Simulation summary

formula, space group, system, method, remark, result
W2NbS2Se2Te2, "P3m1, #156", -, HSE06+D3(BJ), -, electronic DOS in a window of about ±0.2 eV centered on the Fermi energy 0.322 states/eV per atom
RhCu5, "Cmmm, #65", -, r2SCAN+SOC, -, electronic DOS in a window of about ±0.2 eV centered on the Fermi energy 0.461 states/eV per atom
AuCuIn2O2Se2, "P-4m2, #115", cell parameters taken from AuCuBi2O2Se2, PBEsol, -, electronic DOS in a window of about ±0.2 eV centered on the Fermi energy 0.339 states/eV per atom
Ti2WAl2, "P4/mbm, #127", -, PBEsol, -, electronic DOS in a window of about ±0.2 eV centered on the Fermi energy 0.746 states/eV per atom; polycrystalline shear modulus in the Voigt-Reuss-Hill approximation 58.41 GPa; Young's modulus E in the Hill approximation 155.3 GPa; C11 201.4 GPa; C12 173.8 GPa; C13 118.6 GPa
IrGe2, "C2/m, #12", -, LDA, -, electronic DOS in a window of about ±0.2 eV centered on the Fermi energy 0.327 states/eV per atom
MnCu4Al5, "P4/mmm, #123", cell parameters taken from MnCu4Zn5, PBEsol, -, electronic DOS in a window of about ±0.2 eV centered on the Fermi energy 0.413 states/eV per atom; largest atomic spin magnetic moment 2.144 μ_B; orbital magnetic moment of the most magnetic element 0.020 μ_B
LuGaSn2, "P4/nmm, #129", -, HISS+SOC, -, electronic DOS in a window of about ±0.2 eV centered on the Fermi energy 0.284 states/eV per atom
La2Pt2SiGe3, "Amm2, #38", under uniaxial strain of +3% in the [001] direction, OFR2, -, electronic DOS in a window of about ±0.2 eV centered on the Fermi energy 0.371 states/eV per atom
ReVS4, "R3m, #160", -, LDA, -, electronic DOS in a window of about ±0.2 eV centered on the Fermi energy 0.862 states/eV per atom
USi2, P6/mmm, -, HSE06, doubtful: it relaxed to a cell whose proportions differ from the given one's by over 8%, electronic DOS in a window of about ±0.2 eV centered on the Fermi energy 0.459 states/eV per atom; mean carrier speed at the Fermi energy 5.041 10⁵ m/s
Pd3Pb4, C2/m, on the lattice of Pd3Sn4, MS-B86bl, -, electronic DOS in a window of about ±0.2 eV centered on the Fermi energy 0.405 states/eV per atom
Zr4AlSiC2, "P-6m2, #187", cell parameters taken from Zr4GaSiC2, r2SCAN-L, -, electronic DOS in a window of about ±0.2 eV centered on the Fermi energy 0.393 states/eV per atom